An O atom (neighbours Ga at 1.86 Å (which has 4 O), Ga at 1.95 Å (6 O), In at 2.09 Å (6 O); 2.39 Å from the defect) at interstitial H (charge -1; as H on metal; nearest metals Ga at 1.5 Å, In at 2.0 Å, In at 2.8 Å, Ga at 3.1 Å and In at 3.5 Å) in amorphous In-Ga oxide (In:Ga = 1:1) was studied in r²SCAN ΔSCF (remark: not checked against measurements; a learned potential made the glass; usually not the lowest form at this charge; without the cell's charged background, about 0.2 eV higher per unit of positive charge), where its core-level O 1s binding-energy shift (relative to its element's mean in the defect-free film) equals -0.66 eV.
Within PBEsol ΔSCF on r²SCAN+rVV10 geometries, an O atom (in CH3O3S; bonded to S; accepting an H bond from O) of reacted MeSO3H (split into CH3O3S (on Ti) and H (on O)) on anatase TiO2(001) hydroxylated to 4.7 terminal OH groups/nm² (surface concentration Γ = 0.78 nm⁻²) (remark: not checked against measurements; the real surface's full reconstruction is left out; other products may be lower) is found to have a core-level O 1s binding-energy shift (relative to O bonded to S in gaseous MeSO3H) of -0.80 eV.
Within LAK ΔSCF on r²SCAN geometries, an O atom (neighbours Zn at 1.93 Å (which has 4 O), Zn at 2.01 Å (3 O), Ga at 2.02 Å (4 O), Zn at 2.02 Å (4 O); 2.64 Å from the defect) at an O vacancy (charge 0; the missing O was bonded to 2 In, 1 Ga and 1 Zn; nearest metals In at 1.7 Å, Zn at 1.9 Å, Ga at 2.1 Å, In at 2.7 Å and Zn at 3.7 Å) in a-InGaZnO (In:Ga:Zn = 2:1:3) (remark: not checked against measurements; a learned potential made the glass) is found to have a core-level O 1s binding-energy shift (relative to its element's mean in the defect-free film) of -0.02 eV.
O on C's site next to S on C's site in C (space group Fd-3m) (charge +2, atom: O with 3 C at 1.52 Å, part of the defect) was studied in HSE06 ΔSCF on r²SCAN geometries (remark: such values missed their lab check; one k-point can split like atoms by about 0.3 eV), where its core-level O 1s binding-energy shift (relative to interstitial O at charge 0) equals 3.78 eV.
Within HSE06 ΔSCF on r²SCAN geometries, an O atom (neighbours Ga at 1.84 Å (which has 4 O), Ga at 1.85 Å (4 O), Ga at 2.10 Å (4 O); 2.41 Å from the defect) at interstitial H (charge -1; as H on metal; nearest metals Ga at 1.6 Å, Zn at 1.8 Å, Ga at 2.9 Å, Ga at 3.2 Å and Zn at 3.2 Å) in amorphous ternary oxide containing gallium and zinc in a mole ratio of 2 to 1 (remark: not checked against measurements; a learned potential made the glass; usually not the lowest form at this charge; without the cell's charged background, about 0.2 eV higher per unit of positive charge) is found to have a core-level O 1s binding-energy shift (relative to its element's mean in the defect-free film) of -0.27 eV.
An O atom (neighbours Ga at 1.87 Å (which has 5 O), Ga at 1.97 Å (4 O), In at 2.03 Å (6 O); 3.56 Å from the defect) at an O vacancy (charge 0; the missing O was bonded to 4 Ga; nearest metals Ga at 1.9 Å, Ga at 1.9 Å, Ga at 2.4 Å, Ga at 2.8 Å and Ga at 3.1 Å) in amorphous ternary oxide containing indium and gallium in a mole ratio of 1 to 5 was studied in HSE06 ΔSCF on r²SCAN geometries (remark: not checked against measurements; a learned potential made the glass; includes a lasting rearrangement of the glass), where its core-level O 1s binding-energy shift (relative to its element's mean in the defect-free film) equals -0.82 eV.
Within PBEsol ΔSCF on r²SCAN+rVV10 geometries, a surface O atom (bonded to 2 La, and to Al of the adsorbate; 0.1 Å below the adsorbate-free surface's top heavy atom; one of 2 alike) beside the adsorbed product of the step O-H* + O-AlMeCl* → (O)2AlCl* + CH4 (earlier: AlMe2Cl monomer binds at O-H and loses Me as CH4) on hydroxylated hexagonal La2O3(0001) (10.0 OH/nm²) (surface concentration Γ = 0.83 nm⁻²) (remark: its lab check passed, but had no case like this; one of several forms of this termination; the surface is metastable, as it has a lower form; the substrate's O line converged slowly; the product may have lower forms; a little less sure, as it converged slowly) is found to have a core-level O 1s binding-energy shift (relative to the substrate's own line) of 0.35 eV.
Within PBEsol ΔSCF on HSE06+D3(BJ) geometries, an O atom (bonded to 3 Hf at 1.99 to 2.17 Å; 0.2 Å from the defect's centre; 6.2 Å into the amorphous HfO2 from the interface) at an O vacancy (charge +2; 6.4 Å into the amorphous HfO2 from the interface) in a stack of amorphous HfO2 on single-layer WSe2 (remark: atoms' shifts narrowly missed their lab check; one small model of the interface; includes a wider rearrangement of the stack; an unsure alignment; atoms move off their sites; the defect has rebonded away from its first site) is found to have a core-level O 1s binding-energy shift (relative to the same atom without the defect) of 0.33 eV, an initial-state part of the O 1s shift (relative to the same atom without the defect) of 0.28 eV and a final-state (screening) part of the O 1s shift (relative to the same atom without the defect) of 0.05 eV.
An O atom (bonded to 1 Si at 1.73 Å, 1 Zr at 2.14 Å and 1 Hf at 2.14 Å; 5.4 Å from the defect's centre; 0.3 Å into the amorphous SiO2 from the interface) at interstitial H (charge -1; 0.4 Å into the amorphous SiO2 from the interface) in a stack of o-phase Hf0.5Zr0.5O2(100) on an amorphous SiO2 layer was studied in HSE06 ΔSCF (remark: atoms' shifts narrowly missed their lab check; one small model of the interface; the alloy is an ordered stand-in; includes this model's interface dipole), where its core-level O 1s binding-energy shift (relative to the mean line inside the orthorhombic Hf0.5Zr0.5O2 without the defect) equals -0.31 eV.
An O atom (bonded to 3 Hf at 2.00 to 2.15 Å; 2.8 Å from the defect's centre; 3.1 Å into the amorphous HfO2 from the electrode's outer plane) at interstitial N (0.9 Å outside the electrode's outer plane) in a stack of metal-insulator-metal structure with Pt(111) electrodes and an amorphous HfO2 dielectric was studied in r²SCAN ΔSCF (remark: atoms' shifts narrowly missed their lab check; one small model of the interface; the stack has a lower, rebuilt form; the shift's zero is unsure by a few tenths of an eV), where its core-level O 1s binding-energy shift (relative to the mean line 3 to 5.5 Å from the metal in the amorphous HfO2 without the defect) equals -0.33 eV.
Within PBEsol ΔSCF on r²SCAN geometries, aluminum replacing gallium adjacent to beryllium replacing gallium in monoclinic gallia (charge -1, on the Ga site with 6 O at 1.94 to 2.07 Å and the Ga site with 4 O at 1.84 to 1.87 Å, atom: O with 1 Be at 1.84 Å, 2 Ga at 1.98 to 2.07 Å and 1 Al at 1.99 Å, 1.8 Å from the defect) (remark: such values missed their lab check) is found to have a core-level O 1s binding-energy shift (relative to the same site in the perfect crystal) of -0.96 eV and a core-level O 1s binding-energy shift (relative to the mean over O's sites in the perfect crystal) of -0.85 eV.
Within r²SCAN ΔSCF on HSE06 geometries, an O atom (bonded to 2 Al at 1.85 to 1.90 Å and 1 Ga at 1.92 Å; 4.5 Å from the defect's centre; 0.8 Å into the amorphous Al2O3 from the interface at the Ga face (0001) of GaN) at an N vacancy (charge +1; 1.5 Å into the GaN from the interface at the Ga face (0001) of GaN) in a stack of Al2O3 layer on the (0001) surface of GaN (remark: atoms' shifts narrowly missed their lab check; one small model of the interface; the glass has partly ordered; includes a wider rearrangement of the stack; atoms move off their sites) is found to have a core-level O 1s binding-energy shift (relative to the mean line inside the amorphous Al2O3 without the defect) of -0.93 eV.
Within HSE06 ΔSCF, an O atom (bonded to 4 Hf at 2.10 to 2.17 Å; 3.4 Å from the defect's centre; 5.7 Å into the amorphous HfO2 from the interface) at interstitial H (charge +1; 5.6 Å into the amorphous HfO2 from the interface) in a stack of all-amorphous HfO2-on-In3GaZn2O8 stack (remark: atoms' shifts narrowly missed their lab check; one small model of the interface) is found to have a core-level O 1s binding-energy shift (relative to the mean line inside the amorphous HfO2 without the defect) of 0.66 eV.
An O atom (of a hydroxyl; neighbours Zn at 1.99 Å (which has 4 O), In at 2.17 Å (6 O), Ga at 2.27 Å (5 O); H at 0.982 Å; 0.98 Å from the defect) at interstitial H (charge +1; as a hydroxyl; nearest metals Zn at 2.3 Å, Ga at 2.6 Å, Ga at 2.7 Å, In at 2.9 Å and Zn at 2.9 Å) in a-InGaZnO (In:Ga:Zn = 1:1:4) was studied in HSE06 ΔSCF on r²SCAN geometries (remark: a learned potential made the glass; without the cell's charged background, about 0.2 eV higher per unit of positive charge), where its core-level O 1s binding-energy shift (relative to its element's mean in the defect-free film) equals 1.11 eV.
Carbon replacing aluminum adjacent to chlorine replacing oxygen in alpha-aluminium oxide (charge 0, atom: O with 1 C at 1.39 Å and 2 Al at 1.88 to 2.15 Å, 1.4 Å from the defect) was studied in r²SCAN ΔSCF (remark: such values missed their lab check), where its core-level O 1s binding-energy shift (relative to the perfect crystal) equals 1.37 eV, its initial-state part of the O 1s shift (relative to the perfect crystal) equals 1.66 eV and its final-state (screening) part of the O 1s shift (relative to the perfect crystal) equals -0.29 eV.
Within PBEsol ΔSCF on HSE06 geometries, an O atom (bonded to 2 Si at 1.60 to 1.70 Å with an angle of 132°; 3.4 Å from the defect's centre; 1.7 Å into the Si0.5Ge0.5 from the interface) at interstitial H (charge -1; 3.3 Å into the Si0.5Ge0.5 from the interface) in a stack of film of SiO2 on (001) Si0.5Ge0.5 fully strained to Si (remark: atoms' shifts narrowly missed their lab check; one small model of the interface; the alloy is an ordered stand-in; includes this model's interface dipole) is found to have a core-level O 1s binding-energy shift (relative to the mean line inside the amorphous SiO2 without the defect) of -2.54 eV, an initial-state part of the O 1s shift (relative to the mean line inside the amorphous SiO2 without the defect) of -1.06 eV and a final-state (screening) part of the O 1s shift (relative to the mean line inside the amorphous SiO2 without the defect) of -1.48 eV.